Cu$_{2}$PdZn$_{3}$ [P4/mmm, No. 123] was studied in PBEsol (remark: doubtful: the cell is unstable against strain in DFT), where its elastic constant C11 equals 136.4 GPa, its elastic constant C12 equals 161.0 GPa, its elastic constant C13 equals 136.7 GPa, its elastic constant C33 equals 167.8 GPa and its elastic constant C44 equals 95.32 GPa.
Ru$_{5}$Ge [P$\bar{3}$m1, No. 164] was studied in PET-OMat-S (machine-learned potential) (remark: doubtful: the cell is unstable against strain in DFT), where its elastic constant C11 equals 318.9 GPa, its elastic constant C12 equals 311.7 GPa, its elastic constant C13 equals 142.3 GPa, its elastic constant C33 equals 442.9 GPa and its elastic constant C44 equals 42.07 GPa.
Within SevenNet-l3i5 (machine-learned potential), Hf$_{2}$WN$_{3}$ [I4/mmm, No. 139] is found to have an elastic constant C11 of 293.0 GPa, an elastic constant C12 of 247.9 GPa, an elastic constant C13 of 208.3 GPa, an elastic constant C33 of 450.6 GPa and an elastic constant C44 of -13.52 GPa.
Within PBEsol, VMnGa$_{2}$ [F$\bar{4}$3m, No. 216] (remark: doubtful: the cell is unstable against strain in DFT) is found to have an elastic constant C11 of 138.8 GPa, an elastic constant C12 of 204.0 GPa and an elastic constant C44 of -9.45 GPa.